## zinc blende boron nitride, (V_B + O_N) complex, charge +1, spin 3/2, about C3v symmetry, nucleus: B with 4 N at 1.56 Å, 3.82 Å from the atom with the most spin, mean of 6 alike
r2SCAN on HSE06 geometries results
remark: a state with opposed spins is lower; not HSE06's ground state; in a test radical the isotropic part was over 25% off the all-electron value
isotropic ¹¹B hyperfine coupling a: 0.66 MHz
axial ¹¹B hyperfine coupling b (A∥ = a + 2b): 0.38 MHz